Computed values

## monoclinic HfO2(-111) after chlorination, with terminal and bridging Cl densities of 2.3 and 6.9 per nm², one impact of a neutral 50 eV Ar atom, incident along the normal, aimed at a point 0.1 Å from the highest Hf atom, on a line that passes 0.10 Å from Hf at the top and 1.27 Å from O 1.5 Å below the top, slab at 0 K
r2SCAN molecular dynamics results
remark: not checked against measurements; one trajectory, not a mean
outgoing kinetic energy of the scattered argon projectile: 20.12 eV
scattered Ar energy normalized to its incident energy: 40.2 %
polar emission angle of reflected argon, measured from the target normal: 15 degrees
deflection angle of the reflected Ar from its incoming direction: 165 degrees

## β-Si3N4(0001) with 6.0 NH2 and 6.0 NH per nm² and a NH2-for-Cl exchange density of 6.0 nm⁻², one impact of a neutral 50 eV Ar atom, incident along the normal, aimed at a point 0.1 Å from the highest Si atom, on a line that passes 1.00 Å from Cl 1.7 Å above the top and 0.10 Å from Si 0.1 Å below the top, slab at 0 K
r2SCAN molecular dynamics results
remark: not checked against measurements; one trajectory, not a mean
outgoing kinetic energy of the scattered argon projectile: 3.05 eV
scattered Ar energy normalized to its incident energy: 6.1 %
kinetic energy of the Cl ejected from the front: 4.56 eV
exit angle of the Cl ejected from the front (from the normal): 45 degrees
polar emission angle of reflected argon, measured from the target normal: 26 degrees
deflection angle of the reflected Ar from its incoming direction: 154 degrees